Simulation summary

According to r2SCAN+rVV10, Mo(CO)6 adsorbed on a full inhibitor layer of bis(dimethylamino)dimethylsilane (bound by SiMe2(NMe2)2 → SiC4H12N* + C2H6N*; 1.1 per nm²), less one molecule per cell, on bare TiN(100) (1.78 nm² cell) (remark: its electronic state is in doubt) has a closest O···Ti contact, O of the molecule to Ti of the surface of 2.12 Å, a closest C···Ti contact, C of the molecule to Ti of the surface of 2.11 Å, a precursor Mo height relative to the top of the undisturbed layer (highest heavy atom) of 0.6 Å and an adsorbate net charge from Bader analysis of -1.41 e.